Calculated properties

formula & symmetry & system & functional & remark & result & expt. \\
\hline
ScGe$_{2}$SbTe$_{5}$ & P3m1, No. 156 & neutral vacancy on the Ge sublattice (site 1 of 2), 36-site supercell, all Δμ = 0 relative to the elemental phases & PET-OMat-S (machine-learned potential) & doubtful: it includes the strain energy of another functional's geometry & formation energy -0.06 eV & - \\
L12 Pd3Pt & Pm-3m & - & DFT (LDA) & - & cell volume per atom 14.3 Å³/atom & - \\
Pt$_{3}$PdBi$_{8}$ & R$\bar{3}$, No. 148 & - & PET-OMat-S (machine-learned potential) & without LO-TO splitting & highest optical phonon frequency at Γ 137 cm^-1 & - \\
InGaAlAs$_{3}$ & P3m1, No. 156 & (11$\bar{2}$0)-oriented surface, slab thickness = 4.1 Å & r2SCAN+rVV10 & - & electron affinity 3.62 eV & - \\
W2MoGe2Si4 & Imm2 & neutral Si vacancy (next to 4 Ge, 1 Mo, 1 Si and 4 W), 27-atom cell & DFT-PBE & - & near-Fermi-level density of states (DOS, window half-width ≈ 0.4 eV) 0.367 states/eV per atom & - \\
YGa$_{2}$ & P6/mmm, No. 191 & (11$\bar{2}$0)-oriented surface, slab thickness = 12.7 Å & optB88-vdW & - & calculated electronic band gap 0.00 eV & bulk YGa2 (C32, P6/mmm): band gap 0 eV (a metal, no gap) \\
MoCrC2 & P-3m1 & (10-10) surface, 4.9 Å film & rev-vdW-DF2 & doubtful: it includes the strain energy of another functional's geometry & surface energy σ 2.67 J m-2 & - \\
TaWGe2Si2 & C2/m & (100) surface, 4.1 Å film & DFT (r2SCAN) & - & calculated electronic band gap 0.00 eV & - \\
HgZn$_{2}$SeTe$_{2}$ & P3m1, No. 156 & (11$\bar{2}$0)-oriented surface, slab thickness = 6.4 Å & DFT-PBE & - & calculated electronic band gap 1.74 eV & - \\
Ir$_{4}$Cd & R$\bar{3}$m, No. 166 & (10$\bar{1}$1)-oriented surface, slab thickness = 9.5 Å & DFT-PBEsol & - & WF 4.94 eV & - \\
Hf$_{4}$C$_{3}$N & R$\bar{3}$m, No. 166 & (11$\bar{2}$0)-oriented surface, slab thickness = 8.2 Å & DFT (r2SCAN) & - & near-Fermi-level density of states (DOS, window half-width ≈ 0.2 eV) 0.255 states/eV per atom & - \\
InGaP2 & P3m1 & (11-20) surface, 6.0 Å film & DFT-PBEsol & - & valence band maximum below the vacuum level 5.54 eV & - \\
tetragonal zirconia & - & (100)-oriented surface, slab thickness = 10.9 Å & DFT-PBE & doubtful: the cells may differ in a second way, such as a distortion that only some of them made, so their differences needn't come from the stated change & valence band maximum below the vacuum level 5.93 eV & - \\
SnSi$_{3}$ & R3m, No. 160 & (11$\bar{2}$0)-oriented surface, d$_{slab}$ = 4.0 Å, hydrogen termination & DFT-PBEsol & - & electron affinity 3.07 eV & - \\
Cd$_{4}$Se$_{3}$Te & Pmm2, No. 25 & - & DFT-PBEsol & - & cell volume per atom 29.4 Å³/atom & - \\
inverse spinel Cd2SnO4 & Imma & neutral Cd interstitial, 28-atom cell & revPBE & - & largest local spin magnetic moment μ$_{spin}$ 0.000 μ_B & - \\